Calculated properties

Calculations on the H_i-H_i complex in GaSb-I (charge 0, C1 but nearly Cs symmetry) with HSE06 at r2SCAN's lattice yield a H-H bond distance at the defect in a 64-site cell with one k-point of 0.756 angstrom.